α-cristobalite SiO$_2$(101) surface with 4.9 single silanol groups per nm², band of the O-H stretch of OH bonded to Hf (the highest in wavenumber of 3 such; one mode per cell) at the reacting site before the step Hf-O-H* + SiMe3(NMe2) → Hf-O-SiMe3* + HNMe2 (earlier: HfCl4 binds at O-H and loses Cl as HCl, then H2O replaces the grafted group's Cl with OH, releasing HCl (three times)), lateral cell size 1.6 nm² / GGA-PBEsol (remark: such values missed their lab check in r2SCAN+rVV10) / harmonic frequency 3828 cm⁻¹
amorphous InGaZnO4 with 6.9 OH per nm², band of the Ga-O stretch of OH bonded to Ga (mixed with the bend of OH bonded to two Zn; the lower in wavenumber of 2 such; 2 modes per cell) at the reacting site before the step O-H* + WF6 → O-WF5* + HF, 1.2 nm² cell / r2SCAN+rVV10 (remark: such values missed their lab check in r2SCAN+rVV10; one small patch, and a learned potential made the glass) / intensity-weighted average harmonic wavenumber 618 cm⁻¹ / harmonic wavenumber after deuteration (H → D) 523 cm⁻¹
NH$_2$/NH-terminated β-Si$_3$N$_4$(0001) (6.0 NH$_2$ nm⁻², 6.0 NH nm⁻²), band of the Si-N stretch of NH2 bonded to Si (mixed with the motion of the slab's own bonds; one mode per cell) at the reacting site after the step N-HfCl2(NH2)* + NH3 → N-HfCl(NH2)2* + HCl (earlier: HfCl4 binds at N-H and loses Cl as HCl, then NH3 replaces the grafted group's Cl with NH2, releasing HCl), lateral cell size 1.5 nm² / GGA-PBEsol (remark: such values missed their lab check in r2SCAN+rVV10; the product may have lower forms; less sure, as it couples to atoms that were held) / harmonic frequency 811 cm⁻¹